Computed values

[RPBE] MnGeO3 (space group R3c), biaxial ε_∥ = -2.4%, (0001) plane: maximum local spin moment = 4.388 μB [experimental value: unstrained MnGeO3 (orthopyroxene (enstatite type), Pbca): ordered moment = 4.37 μB (for Mn, 1.1 K, first Mn sublattice, neutron diffraction)]